First-principles data

According to HSE06 ΔSCF on r²SCAN geometries, a Ga atom (neighbours O at 1.88, 1.96, 1.97 and 1.98 Å; H at 1.66 Å; nearest metal Zn at 2.91 Å; 1.66 Å from the defect) at an O vacancy holding one H (charge +1; as H on metal; the missing O was bonded to 1 In, 2 Ga and 1 Zn; nearest metals Ga at 2.0 Å, Zn at 2.1 Å, In at 2.3 Å, Ga at 2.4 Å and Ga at 3.4 Å) in amorphous In-Ga-Zn oxide (In:Ga:Zn = 2:3:1) (remark: not checked against measurements; a learned potential made the glass; includes a lasting rearrangement of the glass; without the cell's charged background, about 0.2 eV higher per unit of positive charge) has a Ga 2p core-level shift (CLS) from the mean Ga binding energy in the pristine film of 0.12 eV. According to LAK ΔSCF on r²SCAN geometries, the metal atom (of those within 4 Å) whose 1s level changes most at interstitial H (charge +1) in a-GaZnO (Ga:Zn = 1:1) (remark: not checked against measurements; a learned potential made the glass; without the cell's charged background, about 0.2 eV higher per unit of positive charge; some sites include a lasting rearrangement of the glass) has a mean shift in Ga 2p core-electron binding energy (ΔCEBE) across 18 sites where the atom is gallium, measured from that element's average in the defect-free film of 0.33 eV, a Ga 2p BE shift vs. the defect-free film's Ga mean (lowest of 18 Ga sites) of -0.39 eV, a highest Ga 2p core-level shift among 18 Ga sites, relative to the mean Ga 2p binding energy of the defect-free film of 0.80 eV, a site-averaged Ga 2p CLS in 4-fold oxygen coordination (14 sites, site BE minus mean Ga BE in the defect-free film) of 0.28 eV, a site-averaged Ga 2p CLS in 5-fold oxygen coordination (4 sites, site BE minus mean Ga BE in the defect-free film) of 0.49 eV and a mean shift in Zn 2p core-electron binding energy (ΔCEBE) across 14 sites where the atom is zinc, measured from that element's average in the defect-free film of 0.37 eV. According to LAK ΔSCF on r²SCAN geometries, a metal with a share of the trapped electrons at an O vacancy (charge 0) in amorphous-phase Ga2O3 (remark: not checked against measurements; a learned potential made the glass; some sites include a lasting rearrangement of the glass) has a mean shift in Ga 2p core-electron binding energy (ΔCEBE) across 62 sites where the atom is gallium, measured from that element's average in the defect-free film of -0.36 eV, a Ga 2p BE shift vs. the defect-free film's Ga mean (lowest of 62 Ga sites) of -0.96 eV, a highest Ga 2p core-level shift among 62 Ga sites, relative to the mean Ga 2p binding energy of the defect-free film of 0.29 eV, a 1σ spread of the Ga 2p core-level binding-energy shift over 62 sites where that atom is Ga of 0.32 eV, a site-averaged Ga 2p CLS in 3-fold oxygen coordination (41 sites, site BE minus mean Ga BE in the defect-free film) of -0.32 eV and a site-averaged Ga 2p CLS in 4-fold oxygen coordination (19 sites, site BE minus mean Ga BE in the defect-free film) of -0.43 eV. According to HSE06 ΔSCF on r²SCAN geometries, a Ga atom (neighbours O at 1.81, 1.82, 1.84 and 1.86 Å; nearest metal Ga at 3.12 Å) in amorphous Ga-Zn oxide (Ga:Zn = 2:1) (defect-free, quenched sample 8) (remark: not checked against measurements; a learned potential made the glass) has a Ga 2p core-level shift (CLS) from the mean Ga binding energy in the pristine film of 0.02 eV. According to LAK ΔSCF on r²SCAN geometries, a Ga atom (neighbours O at 1.88, 1.89, 1.90, 2.04 and 2.09 Å; nearest metal In at 3.13 Å; 2.39 Å from the defect) at interstitial H (charge +1; as a hydroxyl; nearest metals Zn at 2.3 Å, Ga at 2.4 Å, In at 2.6 Å, Ga at 3.0 Å and In at 3.0 Å) in amorphous In-Ga-Zn oxide (In:Ga:Zn = 3:2:1) (remark: not checked against measurements; a learned potential made the glass; without the cell's charged background, about 0.2 eV higher per unit of positive charge) has a Ga 2p core-level shift (CLS) from the mean Ga binding energy in the pristine film of 0.24 eV. At the HSE06 ΔSCF on r²SCAN geometries level, Sb-site Si (Si(Sb)) in zinc-blende gallium antimonide (space group No. 216) (charge -1, atom: Ga with 1 Si at 2.43 Å and 3 Sb at 2.68 to 2.69 Å, 2.4 Å from the defect) (remark: such values missed their lab check, which had only other elements; one k-point can split like atoms by about 0.3 eV) shows a Ga 2p binding energy shift with respect to the pristine bulk of -0.41 eV. At the r²SCAN ΔSCF level, a Ga atom (neighbours O at 1.88, 1.91, 1.92, 1.92 and 1.98 Å; nearest metal Ga at 2.90 Å) in In-Ga-Zn oxide (amorphous, 1:4:1 metal atomic ratio) (defect-free, quenched sample 4) (remark: not checked against measurements; a learned potential made the glass) shows a Ga 2p core-level shift (CLS) from the mean Ga binding energy in the pristine film of 0.17 eV.